formula & system & method & remark & result \\
\hline
reaction 2 Ni(iPr-dad)2(g) + 3 Al(C2H5)3(g) → Ni2Al3(s) + 8 CH3CCH(g) + 9 C2H4(g) + 8 HCN(g) + 33/2 H2(g) & iPr-dad: 1,4-diisopropyl-1,4-diazabutadiene & rev-vdW-DF2 & this method missed its lab check, putting depositions too far uphill & reaction energy (electronic) 37.70 eV; Δ_rG at 200 °C, p_i = 1 bar for every gas 6.84 eV; Δ_rG at 300 °C, p_i = 1 bar for every gas 1.50 eV; Δ_rG at 400 °C, p_i = 1 bar for every gas -3.84 eV \\
cubic zinc(II) sulfide & vanadium replacing Zn, total magnetic moment 2 μB for q = +1 and 3 μB for q = 0 & HISS & such values missed their lab check & luminescence band width at 0 K for capture of an electron by the defect with charge +1 0.30 eV; photoluminescence linewidth at 0 K for recombination of a valence-band hole with the defect in charge state 0 0.30 eV \\
bare Cu(111) & surface Cu atom (bonded to 9 Cu, and to C of the adsorbate; 0.1 Å above the adsorbate-free surface's top heavy atom; one of 3 alike) beside the adsorbed product of the step InMe3 → InMe2* + Me*, coverage 1.14 per nm² & r2SCAN ΔSCF on r2SCAN+rVV10 geometries & its lab check passed, but had no case like this; the product may have lower forms & Cu 2p3/2 BE (vs. E_F, one-point calibration to experiment) 932.62 eV; Cu 2p3/2 binding energy shift relative to the substrate peak -0.18 eV; initial-state component of the Cu 2p3/2 binding energy shift with respect to the substrate line -0.20 eV; Cu 2p3/2 final-state shift vs. the substrate line 0.02 eV \\
a-InZnO (In:Zn = 2:1) & O atom (bonded to 2 In and 2 Zn at 1.87 to 2.26 Å), melt-quench model no. 6, without defects & HSE06 on r2SCAN geometries & such values missed their lab check; a learned potential made the glass & ¹⁷O quadrupolar coupling constant C_Q -2.43 MHz \\
CH3OH* dissociation to CH3O* and H* on the Ir(211) surface with 1.6 preadsorbed EtCp ligands per nm² & lateral cell area: 1.82 nm² & harmonic transition-state theory on RPBE//rev-vdW-DF2 & any barrier to entering the layer is left out & decadic logarithm of the reactive sticking coefficient at 300 °C in the absence of blocking by the layer -5.6 \\
an extra Co atom in amorphous Ga2O3 & charge +3, Fermi level at mid-gap, mean over cells' lowest sites & r2SCAN+rVV10 on r2SCAN geometries & not checked against measurements; a learned potential made the glass & E_sol vs. bulk Co -0.95 eV; incorporation energy relative to an isolated Co atom -5.84 eV \\
TaCl5(ads) → TaCl4(ads) + Cl(ads) on Al-terminated Al3Ta(110) at an Cl precoverage of 7.2 nm⁻² & lateral cell area: 1.4 nm² & harmonic transition-state theory on optB88-vdW//rev-vdW-DF2 & the same calculation in rev-vdW-DF2 missed its lab check on clean surfaces' barriers; the surface itself rearranges; the layer rearranges into a lower form than its reference; the barrier may be far too high, as the path may not begin at the reactant's lowest pose; counts from the reactant's rearranged layer; may include a further rebuilding of the surface; DFT didn't follow the whole path; may be too fast, as any rise to the separated fragments isn't counted & log10 of the forward rate coefficient in s⁻¹ at 200 °C -1.6; log10 of the forward rate coefficient in s⁻¹ at 300 °C 0.8; log10 of the forward rate coefficient in s⁻¹ at 400 °C 2.4 \\
a bilayer of ZrSSe (S-Zr-Se from the bottom) on SnS2 in AbC CbA stacking & sites lettered from the bottom, anions in capitals, strained to a common lattice & rev-vdW-DF2 & not checked against measurements & potential step ΔV (upper minus lower vacuum) -108.6 mV \\